DFT results

We ran r2SCAN meta-GGA on interstitial H in amorphous In-Zn oxide (In:Zn = 2:1) (charge +1, as a hydroxyl whose O is bonded to In at 2.13 Å, In at 2.16 Å, with the next O 1.73 Å from H) (remark: a learned potential made the glass; this method's wavenumbers just missed their lab check) and found that its harmonic O-H stretch wavenumber is 3192 cm-1, its O-H bond length is 0.992 Å and its Bader charge of H is 0.62 e. We ran r²SCAN on r²SCAN+rVV10 geometries on a Pca2_1 Hf$_{0.5}$Zr$_{0.5}$O$_2$ (100) slab in vacuum (6 cation layers) (polar axis c, Hf and Zr in alternate planes, 1×2 cell, bare, doped with 1 Si for Hf per 51 Å² cell, dopants in the outermost cation layer at the face with the lower vacuum level before doping) (remark: the same calculation in r2SCAN+rVV10 missed its lab check; the doped film is only metastable; includes the doped film's leaving its phase with the dopants in the middle) and found that its segregation energy from the film's middle (negative if favorable) is -0.236 eV per Si. We ran r2SCAN meta-GGA on an O atom (bonded to 1 In and 2 Ga at 1.85 to 2.09 Å) in amorphous InGaZnO4 of low density (5.24 g/cm³) (defect-free, quenched sample 5) (remark: such values missed their lab check; a learned potential made the glass) and found that its quadrupole coupling C_Q of ¹⁷O is 5.44 MHz and its field-gradient asymmetry η is 0.29. We ran r²SCAN-D4//ωB97X-D3(BJ) on dissociative attachment of an electron to an isolated GeCl$_4$(py) molecule to give GeCl$_3$(py) and an atomic chlorine anion (py: pyridine) (remark: not checked against measurements) and found that its thermochemical threshold energy at 0 K is -0.37 eV.